First-principles data

Within r2SCAN+rVV10, the interface between Rh (001) and CaWO4 (001) (remark: this method failed a lab check: a work of adhesion's change between two substrates) is found to have a work of separation of 1.01 J/m², a work of adhesion (at most twice the metal's surface energy) of 1.01 J/m² and a contact angle of 132 degrees.
R-3c RhF3(01-12) on C2/m MgV2O6(001) was studied in r2SCAN+rVV10, where its work of separation equals 1.41 J/m², its shortest distance across equals 1.85 Å and its interface dipole equals 1.90 eV.
the ErMg (100)/Sr2TiO4 (001) interface was studied in r2SCAN+rVV10 (remark: this method failed a lab check: work of separation), where its work of separation equals 2.40 J/m².
PbO on BiOI was studied in HSE06 with r2SCAN's spin-orbit shift, where its calculated lower sheet's gap equals 2.01 eV and its calculated upper sheet's gap equals 3.56 eV.
the Sr2ZnN2 (001)/InGaSb2 (001) [zincblende (100)] interface was studied in r2SCAN+rVV10, where its work of separation equals 1.10 J/m², its shortest distance across equals 1.86 Å and its interface dipole equals -2.79 eV.
Within r2SCAN+rVV10, the CuAl2 (110)/MgF2 (101) interface, lattice match 2 is found to have a shortest distance across of 1.90 Å and an interface dipole of 0.530 eV.
the NaCl (100)/Ba5Sb4 (100) interface was studied in r2SCAN+rVV10 with HSE06 band edges, where its valence offset (film less substrate) equals -4.51 eV and its conduction offset (film less substrate) equals 1.46 eV.
the La2Si2O7 (001)/trigonal La2O3 (0001) interface was studied in r2SCAN+rVV10, where its work of separation equals 1.22 J/m², its shortest distance across equals 2.17 Å and its interface dipole equals 0.473 eV.
Pnma MoO3(100) on Pm-3m KMgF3(110) was studied in r2SCAN+rVV10, where its work of separation equals 0.235 J/m², its shortest distance across equals 2.72 Å and its interface dipole equals 0.130 eV.
Within r2SCAN+rVV10, the interface between TiN (001) and HfSiO4 (101) is found to have a spacing of 2.09 Å.
the RbNdS2 (10-11)/CuInS2 (110) interface was studied in r2SCAN+rVV10, where its work of separation equals 0.541 J/m², its shortest distance across equals 2.33 Å and its interface dipole equals -1.79 eV.
rhombohedral InMg2O6Sb in R3, #146 was studied in hybrid DFT (HSE06), where its calculated least direct gap equals 4.17 eV.
Within r2SCAN+rVV10 with HSE06 band edges, Pmc21 AlInN2(010) [wurtzite (10-10)] on Pbcm TlF(100) is found to have a valence offset (film less substrate) of 0.788 eV and a conduction offset (film less substrate) of -0.192 eV.
P63/mmc Mg(0001) on I41/amd YSi2(103), fit 4 was studied in r2SCAN+rVV10, where its work of separation equals 1.38 J/m², its shortest distance across equals 2.60 Å and its contact potential equals -0.430 eV.
Within HSE06 with r2SCAN's spin-orbit shift, Mo0.25W0.75Se2 on Bi2Te3 is found to have a calculated upper sheet's gap of 1.74 eV.
Within r2SCAN+rVV10, the RuO2 (110)/Ca3SnO (110) interface (remark: this method failed a lab check: work of separation) is found to have a work of separation of 2.55 J/m².
Fm-3m BaSe(100) on P63mc ZnO(10-10) was studied in r2SCAN+rVV10 with HSE06 band edges, where its valence offset (film less substrate) equals 0.888 eV and its conduction offset (film less substrate) equals 1.03 eV.
Within DFT (r2SCAN), the orthorhombic CaMg5Zn2 (010) surface in Immm, #71 is found to have a work function of 3.2 eV.
the NaBiO3 (0001)/GaS (0001) interface was studied in r2SCAN+rVV10, where its work of separation equals 0.231 J/m², its shortest distance across equals 2.82 Å and its interface dipole equals -0.456 eV.
a vertical PtTe2/MoSi2N4 heterostructure of monolayers was studied in r2SCAN+rVV10 with HSE06 band edges, where its electron barrier from the lower sheet into the upper equals -0.249 eV.
a vertical PtSTe/W0.5Mo0.5Se2 heterostructure of monolayers was studied in r2SCAN+rVV10 with HSE06 band edges (remark: this method failed a lab check: barrier for holes), where its hole barrier from the lower sheet into the upper equals -0.406 eV.
Fm-3m SrF2(111) on I-42d SiO2(110), fit 2 was studied in r2SCAN+rVV10, where its shortest distance across equals 1.61 Å.
Within r2SCAN+rVV10, P-6m2 WN(10-10) on Pnma AlO2H(100) is found to have a shortest distance across of 2.12 Å and an interface dipole of 1.92 eV.
Within DFT (r2SCAN), trigonal Ba3Nb2O9Zn in P-3m1, #164 is found to have a work of adhesion to Pd(001) by r2SCAN of 0.57 J/m².